Formula	Symmetry	System	Method	Remark	Result
Ge2SiN4	Pm	indium-for-germanium substitution (In(Ge)) (site 3 of 4), 1 in 12	HSE	-	theoretical maximum gap around the Fermi energy 3.089 eV; theoretical energy gap between occupied and unoccupied states 0.259 eV; total spin moment ms of the cell 1 μ_B; highest spin moment of any atom 0.380 μ_B
Pb3CdTe4	R-3m	Sb substituting for Cd, 1 in 4	PET-OMat-S (machine-learned potential)	-	substitutional energy 0.5 eV
GaCuS2	R-3m	neutral gallium vacancy (V(Ga)), 28-atom cell	r²SCAN	-	D(E) averaged from about 0.4 eV below to about 0.4 eV above EF 0.430 states/eV per atom
ordered In0.8Al0.2N	C2/m	(110) surface, 12.1 Å film	PBE+D3(BJ)	doubtful: it includes the strain energy of another functional's geometry	surface energy γ 2.1 J/m2
Na3BP2	P2_1/c	germanium-for-phosphorus substitution (Ge(P)) (site 2 of 2), 1 in 8	optB88-vdW	-	theoretical maximum gap around the Fermi energy 1.343 eV; theoretical energy gap between occupied and unoccupied states 0.000 eV
ScGdSi2	Amm2	-	PET-OMat-S (machine-learned potential)	-	formation enthalpy -0.8 eV atom⁻¹
GaN	-	(110)-oriented slab, about 11 Å thick, with In for the outermost Ga	MS2	-	conduction band minimum below the vacuum level 4.4 eV
ZrHfGe2O8	I-4m2	antimony-for-germanium substitution (Sb(Ge)) (site 1 of 2), 1 in 6	LAK	doubtful	total spin moment ms of the cell 1 μ_B
ordered PtS0.5Se1.5	P3m1	tellurium-for-selenium substitution (Te(Se)) (site 1 of 3), 1 in 12	PBE+D3(BJ)	-	unit-cell parameter a 3.743 Å; unit cell dimension c 9.605 Å; average distance from the dopant site to its 3 nearest neighbors 2.632 Å; change in average atomic volume 1.623 %
Nb2Hf2CN3	Pm	lead-for-niobium substitution (Pb(Nb)) (next to 2 C and 4 N), 1 in 8	PET-OMat-S (machine-learned potential)	-	substitutional energy 6.1 eV
AlScCS	Pmm2	neutral aluminum-on-scandium antisite defect (Al(Sc)), 32-atom cell	GGA-PBE	-	largest displacement magnitude among host-lattice atoms 0.129 Å
NiCo2Si6	P-3m1	-	revPBE	-	D(E) averaged from about 0.4 eV below to about 0.4 eV above EF 0.238 states/eV per atom
K2TaNbO6	Pm	neutral O vacancy (site 1 of 5), 30-atom cell, from the pure elements	GGA-PBE	doubtful: it includes the strain energy of another functional's geometry	energy of formation 5.4 eV
ScInO3	P3m1	(11-20) surface, 6.7 Å film	GGA-PBEsol	-	theoretical smallest direct gap 2.105 eV
BiSbSe2Te	R3m	atomically thin sheet, 1 layer	PBE+D3(BJ)	-	conduction band minimum below the vacuum level 4.7 eV
TiHfSe2Te2	P3m1	neutral tellurium-on-selenium antisite defect (Te(Se)) (next to 3 Ti), 24-atom cell	rev-vdW-DF2	-	D(E) averaged from about 0.4 eV below to about 0.4 eV above EF 0.312 states/eV per atom